DFT results

## Zr2CuAs4 in P-4m2, +0.75% biaxial strain parallel to (001)
DFT-r2SCAN results
density of states within about 0.2 eV of the Fermi energy: 0.215 states/eV per atom
strain-induced change in total energy: 0.964 meV atom⁻¹
direction-averaged in-plane stress σip (positive for tension): 1.248 GPa